First-principles data

Q: What does r2SCAN give for CaLa4Si3O13 [P63]?
A: The upper limit of the phonon spectrum is 1014 1/cm, the average phonon frequency ⟨ω⟩ is 395 1/cm, the Debye temperature from the first moment of the phonon density of states is 758 K, the widest phononic band gap is 281 1/cm, the zero-point energy (ZPE) is 73.5 meV/atom and the gravimetric heat capacity at constant volume (298 K) is 0.431 kJ/(kg K).

Q: What does r2SCAN give for double perovskite neodymium magnesium titanate?
A: The upper limit of the phonon spectrum is 710 1/cm, the average phonon frequency ⟨ω⟩ is 343 1/cm, the Debye temperature from the first moment of the phonon density of states is 659 K, the widest phononic band gap is 21 1/cm, the zero-point energy (ZPE) is 63.9 meV/atom and the gravimetric heat capacity at constant volume (298 K) is 0.426 kJ/(kg K).

Q: What does r2SCAN+rVV10 give for CaIn2Te4 [I422]?
A: The upper limit of the phonon spectrum is 201 1/cm, the average phonon frequency ⟨ω⟩ is 100 1/cm, the Debye temperature from the first moment of the phonon density of states is 191 K, the widest phononic band gap is 0 1/cm, the zero-point energy (ZPE) is 18.5 meV/atom and the gravimetric heat capacity at constant volume (298 K) is 0.219 kJ/(kg K).

Q: What does r2SCAN give for Cd2BeO3 [Cmc2_1]?
A: The upper limit of the phonon spectrum is 823 1/cm, the ωLO,max at Γ is 823 1/cm, the average phonon frequency ⟨ω⟩ is 361 1/cm, the Debye temperature from the first moment of the phonon density of states is 693 K, the widest phononic band gap is 54 1/cm and the zero-point energy (ZPE) is 67.2 meV/atom.

Task: estimate the r2SCAN result for HfCr2 [Fd-3m].
Answer: upper limit of the phonon spectrum 332 1/cm, average phonon frequency ⟨ω⟩ 181 1/cm, Debye temperature from the first moment of the phonon density of states 347 K, widest phononic band gap 9 1/cm, zero-point energy (ZPE) 33.6 meV/atom and gravimetric heat capacity at constant volume (298 K) 0.247 kJ/(kg K)

Q: What does r2SCAN+rVV10 give for W3MoSe2S6 [P3m1]?
A: The upper limit of the phonon spectrum is 468 1/cm, the ωLO,max at Γ is 468 1/cm, the average phonon frequency ⟨ω⟩ is 263 1/cm, the Debye temperature from the first moment of the phonon density of states is 504 K, the widest phononic band gap is 0 1/cm and the zero-point energy (ZPE) is 48.8 meV/atom.

Q: What does r2SCAN+rVV10 give for lead chloride hydroxide (Pb(OH)Cl) [C2/m]?
A: The upper limit of the phonon spectrum is 3727 1/cm, the ωLO,max at Γ is 3727 1/cm, the average phonon frequency ⟨ω⟩ is 539 1/cm, the Debye temperature from the first moment of the phonon density of states is 1033 K, the widest phononic band gap is 2974 1/cm and the zero-point energy (ZPE) is 100.2 meV/atom.

Q: What does r2SCAN+U+rVV10 give for Fe3(PO4)2·8H2O [C2/m]?
A: The upper limit of the phonon spectrum is 3592 1/cm, the ωLO,max at Γ is 3592 1/cm, the average phonon frequency ⟨ω⟩ is 982 1/cm, the Debye temperature from the first moment of the phonon density of states is 1883 K, the widest phononic band gap is 1554 1/cm and the zero-point energy (ZPE) is 182.5 meV/atom.